First-principles data

Q: What does DFT (LDA) give for In incorporated on the Sn sublattice in Ca₄Sn₃GeN₈ [R3̄m] (on 1 of 6 sublattice sites) (remark: doubtful)?
A: The net spin magnetization integrated over the cell is 0.351 μ_B and the maximum spin magnetic moment on a single atom is 0.049 μ_B.